formula & space group & functional & highest spin moment of any atom [μ_B] \\
\hline
Sr$_3$Mn$_2$SbO$_8$ & Pmm2 & PBE+U & 3.660 \\
Mn$_4$CAs$_2$ & P-62m & PBE & 2.440 \\